{"formula": "diamond-cubic Ge", "sg": "Fd-3m", "case": "Y on Ge's site, in the growth that favours it most", "xc": "r2SCAN with HSE06 band edges", "remark": "further charges may be stable", "formation energy with Fermi level at valence band top (charge +1) [eV]": 3.51}
{"formula": "Sc5FeCu4", "sg": "P4/mmm, no. 123", "xc": "r²SCAN", "mean spins with what they induce (Fe) [μB]": 1.31}
{"formula": "Zr3TcHg2", "sg": "P4/mmm, no. 123", "xc": "r²SCAN", "quadrupole coupling size (Hg) [MHz]": 88.6, "highest NQR line (Hg) [MHz]": 44.5}
{"formula": "α-Li2IrO3", "sg": "C2/m, no. 12", "xc": "optB88-vdW", "volume [Å³ per atom]": 9}
{"formula": "Lu2Ge2O7", "sg": "C2/m", "case": "holes", "xc": "HSE06+SOC", "highest power factor over relaxation time (300 K) [×10¹⁰ W/(m K² s)]": 13, "highest power factor over relaxation time (600 K) [×10¹⁰ W/(m K² s)]": 21, "highest power factor over relaxation time (900 K) [×10¹⁰ W/(m K² s)]": 23}
{"formula": "LaYAu2Bi4", "sg": "P4mm", "case": "197Au Mössbauer spectrum", "xc": "r2SCAN+rVV10", "quadrupole splitting (Au) [mm/s]": -0.46, "field gradient Vzz (Au) [×10²¹ V/m²]": -4.16, "field gradient's asymmetry (Au)": 0.43}
{"formula": "Ti5Co4Ni", "sg": "P4/mmm, no. 123", "xc": "r2SCAN+SOC", "magnetic anisotropy constant [MJ/m³]": -0.061, "magnetic anisotropy energy [meV per magnetic atom]": -0.013}
{"formula": "C13H12F3N5", "sg": "P-1, no. 2", "xc": "r2SCAN+rVV10 shifted to the HSE06 gap", "Abbe number": 12}
{"formula": "Y6Al3O", "sg": "Cmc2_1, no. 36", "xc": "r²SCAN", "states at Fermi level [per eV per atom]": 0.59, "unenhanced Sommerfeld coefficient [mJ/(mol K²)]": 14.0}
{"formula": "Ca2Al2Hf2O9", "sg": "Pbcn, no. 60", "case": "Nb(Hf) defect", "xc": "r2SCAN with HSE06 band edges", "unpaired electrons (charge -3)": 2}
{"formula": "YIrAl4", "sg": "Pmma, no. 51", "xc": "r²SCAN", "field gradient Vzz (Ir) [×10²¹ V/m²]": -13.2, "field gradient's asymmetry (Ir)": 0.13, "quadrupole coupling size (Ir) [MHz]": 259, "highest NQR line (Ir) [MHz]": 130}
{"formula": "B1 SrS", "case": "N(S) defect", "xc": "HSE", "transition level above valence band (+3/+2) [eV]": 0.23, "transition level below conduction band (+3/+2) [eV]": 3.22}
{"formula": "alpha-SrCN2", "case": "Si(N) defect, crystallographic site 4c, frac. coords. [0.42, 0.25, 0.32]", "xc": "r2SCAN with HSE06 band edges", "zero phonon line (hole capture at charge -1) [eV]": 2.55, "relaxation energy (hole capture at charge -1) [eV]": 0.79, "mean phonon energy (hole capture at charge -1) [meV]": 63, "lower bound on the Huang Rhys factor (hole capture at charge -1)": 12.6, "classical barrier to nonradiative capture (hole capture at charge -1) [eV]": 0.97, "emission peak if radiative (hole capture at charge -1) [eV]": 1.76}
{"formula": "BaTaF7", "sg": "Pa-3, no. 205", "case": "Hf(Ta) defect, optimal growth conditions for forming the defect", "xc": "r2SCAN with HSE06 band edges", "formation energy with Fermi level in mid gap [eV]": -0.46}
{"formula": "monolayer WSe2 on Ag(100)", "xc": "r2SCAN+rVV10", "change of vacuum level on adding the sheet [eV]": -0.162}
{"formula": "Y3IrGa3Sn2", "sg": "P-62m, no. 189", "case": "193Ir Mössbauer effect", "xc": "r²SCAN", "quadrupole splitting (Ir) [mm/s]": 0.74, "field gradient Vzz (Ir) [×10²¹ V/m²]": 4.80, "field gradient's asymmetry (Ir)": 0.00}
{"formula": "Mo3Te2S4", "sg": "P3m1, no. 156", "xc": "HSE06+SOC", "undoped Seebeck coefficient with scattering by density of states (300 K) [μV/K]": -8}
{"formula": "YMnCo3B", "sg": "P6/mmm", "xc": "r2SCAN+SOC", "magnetic anisotropy constant [MJ/m³]": -0.65, "magnetic anisotropy energy [meV per magnetic atom]": -0.079}
{"formula": "Ge2ON2", "sg": "Cmc21", "case": "Ge on N's site, in equilibrium with the phases into which the crystal would decompose", "xc": "r2SCAN with HSE06 band edges", "formation energy with Fermi level in mid gap [eV]": 3.68}
{"formula": "Pd2CuAu", "sg": "R-3m", "xc": "r²SCAN", "field gradient Vzz (Au) [×10²¹ V/m²]": 2.81, "field gradient's asymmetry (Au)": 0.00, "quadrupole coupling size (Au) [MHz]": 37.1, "highest NQR line (Au) [MHz]": 18.6}
{"formula": "LaNbO4", "sg": "I41/a", "case": "electrons", "xc": "HSE06+SOC", "Seebeck coefficient at 900 K (doping 1e+18 per cm³) [μV/K]": -830, "Seebeck coefficient at 900 K (doping 1e+19 per cm³) [μV/K]": -632, "Seebeck coefficient at 900 K (doping 1e+20 per cm³) [μV/K]": -433, "Seebeck coefficient at 900 K (doping 1e+21 per cm³) [μV/K]": -234}
{"formula": "BaCaMnS3", "sg": "Pnma, no. 62", "xc": "r²SCAN", "slowest magnon speed [km/s]": 0.72}
{"formula": "rhombohedral BiI3(0001)/hexagonal MgTe(10-10) stack", "xc": "r2SCAN+rVV10 with HSE06 band edges", "remark": "this method missed its lab check", "conduction offset (film less substrate) [eV]": -2.63}
{"formula": "HfNbAu6", "sg": "C2/m, no. 12", "xc": "r²SCAN", "field gradient's asymmetry (Hf)": 0.25}